DFT results

[rev-vdW-DF2] CCHCHCHCCHC/Ni(111): shortest interfacial C–Ni bond, adsorbate C to surface Ni = 1.81 Å, largest C-C bond length inside the adsorbate = 1.45 Å
[rev-vdW-DF2] CCCHCC adsorbed on Al/Ni-terminated NiAl(110): shortest interfacial C–Ni bond, adsorbate C to surface Ni = 1.89 Å, shortest interfacial C–Al bond, adsorbate C to surface Al = 2.04 Å, largest C-C bond length inside the adsorbate = 1.43 Å, adsorbate C–H bond length = 1.10 Å